Computed values

| formula | space group | system | theory | remark | result |
|---|---|---|---|---|---|
| rhombohedral CdGa$_{4}$P$_{4}$Se | R3m | -1% uniaxial strain along [0001] | DFT (r2SCAN) | - | unit-cell parameter a 3.914 Å; c-axis lattice parameter 48.66 Å; mass density 4.585 g/cm³; average nearest-neighbor distance ⟨d$_{NN}$⟩ 2.381 Å; minimum first-shell distance around P 2.361 Å; longest P–neighbour distance in the first coordination sphere 2.478 Å |
| monoclinic barium bismuth niobium oxide (Ba$_{2}$BiNbO$_{6}$) | C2/m | -0.8% uniaxial strain along [001] | DFT (PBEsol) | without LO-TO splitting | highest optical phonon frequency at Γ 741 1/cm |